Compound; Space group; Case; Theory; Remark; Calculated E_gap [eV]
CaPtSi; Pnma, no. 62; (010)-oriented surface, 6.5 Å thick; HSE12; -; 0.00
CoTaTe₂; P2₁/c, no. 14; 2D slab, number of layers: 1; PBEsol+DMFT; doubtful: the k-mesh, or the interpolation on it, may be too coarse; 0.00